Calculated properties

Within r²SCAN, As$_{N}$ (site 2 of 4) in CHfN$_4$Zr$_4$ (space group I4mm, No. 107) (sublattice concentration 1/20) (remark: doubtful: two programs disagree under PBEsol) is found to have an energy of substitution of 4.60 eV.